Simulation summary

ThSiS [I4/mmm] / DFT (r2SCAN) / electrons per atom (filled shells, Th 6d): 2.6 / electrons per atom (filled shells, Th 5f): 0.6 / band centre from the Fermi level (filled shells, Th 5f): -2.45 eV / electrons per atom (filled shells, Si 3p): 2.7 / band centre from the Fermi level (filled shells, Si 3p): -2.47 eV / electrons per atom (filled shells, S 3p): 4.5